With rev-vdW-DF2, we obtain for the band of the Si-O stretch of OH bonded to Si (mixed with the motion of the slab's own bonds; bend of OH bonded to Si; the higher in wavenumber of 2 such; 6 modes per cell) at the reacting site after the step Zr-O-H* + HfCl4 → Zr-O-HfCl3* + HCl (earlier: ZrCl4 binds at O-H and loses Cl as HCl, then H2O replaces the grafted group's Cl with OH, releasing HCl (three times)) on SiO<sub>2</sub>(101) (α-cristobalite, 4.9 single silanols/nm²) (supercell cross-section 1.6 nm²) (remark: not checked against measurements; the product may have lower forms) an IR intensity per cell with the field normal to the surface of 44 km/mol.
With rev-vdW-DF2, we obtain for the band of the torsion of CH3 bonded to N (mixed with the motion of the slab's own bonds; 3 modes per cell) at the reacting site after the step HfCp(NMe2)3 → Hf(C5H5)(NMe2)2* + NMe2* on clean Si(100)-p(2×2) with buckled dimers (supercell cross-section 1.2 nm²) (remark: not checked against measurements; the product may have lower forms; less sure, as it couples to atoms that were held) an IR intensity per cell with the field normal to the surface of 0.8 km/mol.
Calculations on the band of the C-C stretch of CH bonded to two C (mixed with the Si-C stretch of C bonded to two C and Si; bend of CH bonded to two C; the 3rd highest in wavenumber of 3 such; one mode per cell) at the reacting site after the step N-H* + SiPh(OMe)3 → N-SiPh(OMe)2* + MeOH on β-Si<sub>3</sub>N<sub>4</sub>(0001) with 6.0 NH<sub>2</sub>/nm² and 6.0 NH/nm² (supercell cross-section 1.5 nm²) with r2SCAN+rVV10 (remark: not checked against measurements; the product may have lower forms) yield an IR intensity per cell with the field normal to the surface of 4.6 km/mol.